Simulation summary

ZrHf$_3$C$_3$N [Pmmm, No. 47], neutral V$_\text{C}$ defect (next to 4 Hf and 2 Zr), relative to the pure elements, supercell of 32 atoms | revTPSS (remark: doubtful: it includes the strain energy of another functional's geometry) | defect formation energy 1.59 eV
ZnCd$_2$MgO$_4$ [P3m1, No. 156], neutral Cd$_\text{Mg}$ defect, relative to the pure elements, supercell of 32 atoms | RPBE (remark: doubtful: it includes the strain energy of another functional's geometry) | defect formation energy 3.47 eV
MoTiTe$_4$ [P-6m2, No. 187], neutral Te$_\text{Mo}$ defect, relative to the pure elements, supercell of 24 atoms | rev-vdW-DF2 | defect formation energy 2.82 eV
ordered Si$_{0.5}$Ge$_{0.5}$ [Pm, No. 6], neutral H$_\text{i}$ defect, Si-rich case, periodic cell with 32 atoms | SevenNet-l3i5 (machine-learned potential) | defect formation energy 0.76 eV
ordered Hf$_{0.5}$Ti$_{0.5}$Si$_2$ [Amm2, No. 38], neutral V$_\text{Si}$ defect (next to 2 Hf, 6 Si and 2 Ti), biaxially strained by -2.4% in the (010) plane (ordered-cell indices), supercell of 30 atoms, chemical potentials of the pure elements | PET-MAD-S 1.6 (machine-learned potential) | defect formation energy 1.42 eV
CuBaF$_4$ [Cmc2$_1$, No. 36], neutral V$_\text{Ba}$ defect, relative to the pure elements, supercell of 24 atoms | GGA-PBEsol (remark: doubtful) | defect formation energy 9.25 eV
SnW2MoS8 [P3m1], neutral S vacancy (site 6 of 8), 36-atom cell, from the pure elements | GGA-PBE (remark: doubtful: it includes the strain energy of another functional's geometry) | defect formation energy 3.01 eV
InBSbAs [P3m1, No. 156], neutral As$_\text{Sb}$ defect, relative to the pure elements, supercell of 36 atoms | MACE-MPA-0 (machine-learned potential) | defect formation energy 0.28 eV